First-principles data

compound & case & theory & remark & +1/0 transition energy with respect to the valence-band top of monoclinic HfO$_{2}$ [eV] \\
\hline
near-interface V_O, monoclinic HfO$_{2}$(001) on amorphous SiO$_{2}$ & within non-crystalline SiO$_{2}$, 6.2 Å from interface no. 1 & TASK & one site in one model; a metastable level in HSE06; the same calculation in HSE06 missed its lab check & 0.86 \\